According to r2SCAN meta-GGA, orthorhombic TaRh5 (space group Cmmm, No. 65) has a N(E) within ~0.2 eV of E_F of 0.746 states/eV per atom, a Hill shear modulus of 150.9 GPa, a Hill-averaged Young's modulus of 382.9 GPa, a Hill-averaged Poisson ratio of 0.269, a v_L (polycrystal) of 5.946 km/s and a transverse sound velocity v_t of the polycrystalline aggregate of 3.342 km/s. At the HSE06 hybrid DFT level, trigonal CaZrSeO6 (space group P312, No. 149) ((11-20) plane strained biaxially by -1.6%) shows a strain along the (11-20) plane normal of 1.156 %. According to r2SCAN+D4, tetragonal Li4UO5 (space group I4/m, No. 87) has a calculated VBM–CBM gap of 2.36 eV. At the HSEsol level, tetragonal Ti2WHf3 (space group P4/mmm, No. 123) shows an average volume per atom of 19.1 Å³/atom.